First-principles data

With DFT-r2SCAN, we obtain for an O atom (bonded to 3 In and 1 Zn; to 2 In and 1 Zn without the defect; 3.15 Å from the defect) at interstitial H (charge -1; as H on metal; nearest metals In at 2.0 Å, In at 2.0 Å, Ga at 2.6 Å, Zn at 3.2 Å and In at 3.3 Å) in amorphous phase of In-Ga-Zn-O with 2:3:1 cation stoichiometry (remark: such values missed their lab check; a learned potential made the glass; usually not the lowest form at this charge) a ¹⁷O quadrupolar coupling constant C_Q of 2.77 MHz and an asymmetry parameter η of the electric field gradient tensor of 0.54. With PBE0-D3(BJ)/SMD//B3LYP-D4, we obtain for the reaction of the HF<sub>2</sub>⁻ anion with Ti(OH)<sub>3</sub>–OTi(OH)<sub>3</sub> (model compound for TiO<sub>2</sub>) that cleaves the Ti–O linkage in water (explicit solvation by 3 further H2O, 1 mol dm⁻³ etchant, mechanism in which the metal first coordinates the new ligand) (remark: this method missed its lab check; the metal has fewer neighbors than in many solids, so may react far more easily than its film; the metal may hold too few waters; ωB97M-V's barriers on metals are below measured ones; forms with a further bridge, which can be much lower, were left out) a free energy of activation ΔG<sub>act</sub> (25 °C, max. rise from reactants or any prior minimum) of 49.1 kJ/mol and a base-10 logarithm of the per-bond Eyring rate in s⁻¹ at 25 °C and an etchant concentration of 1 mol L⁻¹ of 4.2. With r2SCAN molecular dynamics, we obtain for the recoil ejection of Cu from the surface of initially bare Cu(111), then modified (added H: 27.3 per nm²) (kick along the outward normal to the Cu atom, which has 9 Cu-Cu and 4 Cu-H bonds to the surface and lies 0.98 Å below the highest atom, 0.66 nm² cell at 0 K, one trajectory after a recoil of 6.027 eV, the departing fragment being the kicked atoms with any ligands that hung on them, less any that have broken away) (remark: may be off, as the trajectory didn't conserve energy well) an E<sub>kin</sub>,n of the outgoing fragment at 13.58 fs of 5.83 eV, an E<sub>kin</sub>,n of the outgoing fragment at 24.33 fs of 5.66 eV, an E<sub>kin</sub>,n of the outgoing fragment at 37.48 fs of 5.00 eV, an E<sub>kin</sub>,n of the outgoing fragment at 50.68 fs of 4.03 eV, an E<sub>kin</sub>,n of the outgoing fragment at 66.08 fs of 3.01 eV and an E<sub>kin</sub>,n of the outgoing fragment at 83.69 fs of 2.16 eV. With DFT-HSE06, we obtain for the N-Mg pair (NO–MgHf) in ordered Hf<sub>0.5</sub>Zr<sub>0.5</sub>O<sub>2</sub> [Pc] (polar orthorhombic phase, Hf and Zr in alternate (001) planes, charge +2, spin 1/2, on the O site with 2 Hf and 1 Zr at a mean 2.11 Å, about C1 symmetry, nucleus: Zr with 7 O at 2.09 to 2.29 Å, 3.02 Å from the atom with the most spin) (remark: the isotropic part is numerically unsure by about 3 MHz; the isotropic part lacks core polarization) a ⁹¹Zr isotropic hyperfine coupling constant of -21.3 MHz. Calculations on a Ga atom (bonded to 5 O; 3.81 Å from the defect) at interstitial H (charge -1; as a hydroxyl; nearest metals Zn at 2.4 Å, Ga at 2.4 Å, In at 2.7 Å, Zn at 2.8 Å and Zn at 2.8 Å) in amorphous In-Ga-Zn oxide (In:Ga:Zn = 1:3:2) with HSE06 on r2SCAN geometries (remark: such values missed their lab check; a learned potential made the glass; metals trap two of the electrons, and in HSE06 such forms are almost never as stable as charge +1; the sign means little, as η is near 1) yield a ⁷¹Ga quadrupole coupling C_Q (eQV_zz/h) of -9.9 MHz. With PBEsol on HSE06 geometries, we obtain for the Sr-C pair (SrZr–CO) in baddeleyite (ZrO<sub>2</sub>) (charge +1, spin 1/2, on the O site with 3 Zr at a mean 2.09 Å, about C1 symmetry, nucleus: Zr with 6 O at 2.00 to 2.30 Å and 1 C at 2.43 Å, 2.43 Å from the atom with the most spin) (remark: this charge is never the stable one) a C<sub>Q</sub>(⁹¹Zr) of -49.6 MHz and a spin-up minus spin-down electron count in the atom's Voronoi cell of 0.068 electrons. Calculations on Ta substituting for Ru at the Σ3 (111)[1-10] symmetric tilt grain boundary in CsCl-type RuAl (1.62 solute atoms/nm²) with PBEsol + Landauer transport (remark: the same calculation in r2SCAN missed its lab check on pure metals' clean boundaries; may not be converged) yield a change in specific resistance relative to the clean grain boundary of 0.15 fΩ m², a specific resistance of 1.65 fΩ m², an average probability of electron reflection of 69.5 % and a ballistic Landauer conductance per unit area of 0.4218 ×10¹⁵ S/m². With r2SCAN+rVV10, we obtain for h-BN monolayer (free-standing) with a four-atom hole from one N and its three neighbours, 6 rim atoms each holding one H, plus one Br atom (at its landing site) a perpendicular distance to the sheet mid-plane of 2.58 Å, a Bader charge on Br of -0.30 e, an atomic magnetic moment of Br, integrated over the PAW sphere of 0.45 μB, a d<sub>min</sub>(guest Br–sheet H) of 2.48 Å, a d<sub>min</sub>(guest Br–sheet N) of 2.79 Å and a maximum displacement of the membrane atoms of 0.42 Å. Calculations on an N atom (in C4H13N2Si; bonded to 2 C and Si) of the adsorbed product of the step O-H* + SiH(NMe2)3 → O-SiH(NMe2)2* + HNMe2 on hydroxylated anatase TiO<sub>2</sub>(001) surface (4.7 terminal OH/nm²) (surface concentration Γ = 0.78 nm⁻²) with r2SCAN on r2SCAN+rVV10 geometries (remark: the real surface's full reconstruction is left out; the product may have lower forms) yield an atoms-in-molecules (AIM) charge on N in the ground state of -1.59 e, a Bader charge of N with the core hole (hole charge included) of -1.34 e and an adsorbate's uptake of Bader electrons in response to core ionisation (overstates the charge transfer) of 0.11. Calculations on NH<sub>3</sub>(ads) → NH<sub>2</sub>(ads) + H(ads) on Al/Cu-terminated θ-CuAl<sub>2</sub>(101) with rev-vdW-DF2 yield a breaking N-H bond distance at the TS of 1.63 Å, an imaginary frequency of the transition state (magnitude, rigid slab) of 1038 1/cm, a Q<sub>ads</sub>^TS (Bader, net) of -0.68 e and a zero-point energy correction to the forward activation energy of -0.24 eV. With DFT-HSE06, we obtain for H interstitial near the interface of SiO<sub>2</sub> on the (0001) and (000-1) faces of 4H-SiC, model 3 (SiO<sub>2</sub>/4H-SiC(0001) Si-face interface 1, 1.4 Å into the amorphous SiO<sub>2</sub>, neighbours 1 C at q = +1 and 1 C at q = -1) (remark: one site in one model) a net spin moment of the cell at charge -1 of 0.00 μB, a shortest interatomic distance from the H atom to a bonded neighbour, C, charge state -1 of 1.077 Å and a Q(H) from IAO analysis, charge state -1 of 0.18 e. With binary-encounter-Bethe (BEB) theory on G0W0 levels//ωB97X-D3(BJ), we obtain for gaseous AlMe(hfac) (name: (hexafluoroacetylacetonato)(methyl)aluminium) (remark: not checked against measurements) a total electron-impact ionization cross section at 50 eV of 20.1 Å², a total electron-impact ionization cross section at 70 eV of 22.9 Å², a total electron-impact ionization cross section at 100 eV of 23.8 Å², a total electron-impact ionization cross section at 200 eV of 20.7 Å², a total electron-impact ionization cross section at 500 eV of 13.2 Å² and a total electron-impact ionization cross section at 1000 eV of 8.26 Å².